Simulation summary

Q: What does r2SCAN+rVV10 give for non-polar orthorhombic (Pbcn) HfO2 with Ce on 12.5% of the cation sites, with the dopants filling adjacent cation planes in turn, normal to the polar phase's b axis (stress-free, Hf28Ce4O64 cell)?
A: The volume/cation is 36.99 Å3.

Task: estimate the r2SCAN+rVV10 result for benzaldehyde adsorbed on diamond(100)-(2×1), with one H on each dimer atom (coverage 0.99 per nm², intact).
Answer: deformation energy of the surface 0.00 eV, adsorbate preparation energy 0.00 eV, adsorbate-slab interaction energy, excluding deformation energies -0.52 eV and non-local dispersion part of the adsorption energy -0.40 eV